DFT results

r²SCAN gives HfSnO4 (P4/mmm) a volume of 10.8 Å^3/atom.